Simulation summary

[r2SCAN+rVV10//rev-vdW-DF2] N₂H₄* + Br* → NH₂NH* + HBr* on Mo(321) (remark: the same calculation in rev-vdW-DF2 missed its lab check; a lower path, on which other bonds change too, may exist): E_act vs. separately adsorbed reactants = 2.21 eV
[r2SCAN+rVV10//rev-vdW-DF2] reaction between adsorbed cyclo[C(C(CH₂)(CH₃))CHCHC(CH₃)CHCH] and adsorbed O that yields adsorbed cyclo[C(C(CH)(CH₃))CHCHC(CH₃)CHCH] and OH on Ru(10-11) (remark: the same calculation in rev-vdW-DF2 missed its lab check): E_act vs. separately adsorbed reactants = 1.42 eV